| compound | space group | case | method | result |
|---|---|---|---|---|
| AgCu₂Al | Pm | - | rSCAN | D(E) averaged from about 0.4 eV below to about 0.4 eV above EF 0.268 states/eV per atom |
| B2 VRu | Pm-3m | - | optB88-vdW | D(E) averaged from about 0.4 eV below to about 0.4 eV above EF 1.719 states/eV per atom |
| Ba₂Al₇Ge | P-4m2 | - | TM | D(E) averaged from about 0.4 eV below to about 0.4 eV above EF 0.299 states/eV per atom |
| Y₈As₃Te₄Se | R-3m | Lu substitutional on Y (next to 3 As and 3 Te), sublattice concentration 1/16 | r2SCAN | D(E) averaged from about 0.4 eV below to about 0.4 eV above EF 0.378 states/eV per atom |
| Ca₂LaSe₃ | P-3m1 | - | r2SCAN+D3(BJ) | D(E) averaged from about 0.4 eV below to about 0.4 eV above EF 0.292 states/eV per atom |
| TaW₃Mo₂N₆ | Cm | - | HSE06 | D(E) averaged from about 0.4 eV below to about 0.4 eV above EF 0.399 states/eV per atom |
| Sr₃Zn₂Sn₂ | C2/m | Ca substitutional on Sr (12-fold site), sublattice concentration 1/15 | PBEsol | D(E) averaged from about 0.4 eV below to about 0.4 eV above EF 0.496 states/eV per atom |
| Nb₁₂Al₃Sn | Pmmm | - | optB86b-vdW | D(E) averaged from about 0.4 eV below to about 0.4 eV above EF 1.194 states/eV per atom |
| AuGeAs2 | I-42d | - | r2SCAN | D(E) averaged from about 0.4 eV below to about 0.4 eV above EF 0.403 states/eV per atom |
| Nb₅Se₂ | I4/mmm | Sb substitutional on Nb (8-fold site), sublattice concentration 1/25 | HSE06+D3(BJ) | D(E) averaged from about 0.4 eV below to about 0.4 eV above EF 0.501 states/eV per atom |
| Ca₂Cu₃AlGe₄ | P-4m2 | - | HSEsol | D(E) averaged from about 0.4 eV below to about 0.4 eV above EF 0.218 states/eV per atom |
| ordered Mo₁.₅W₀.₅Ru₅Cu | Imm2 | - | HSE06 | D(E) averaged from about 0.4 eV below to about 0.4 eV above EF 0.555 states/eV per atom; mixing enthalpy with respect to Amm2 W₂Ru₅Cu and Amm2 Mo₂Ru₅Cu 0.085 meV per atom |